{"formula": "C4 Ge1 Si3", "sg": "#121", "case": "(102)-oriented surface", "xc": "r2SCAN", "surface energy [J/m2]": 3.08}
{"formula": "Cu2ZnTiTe4", "sg": "P-42m", "case": "(211) surface", "xc": "r2SCAN", "remark": "may be polar", "surface energy [J/m2]": 0.46}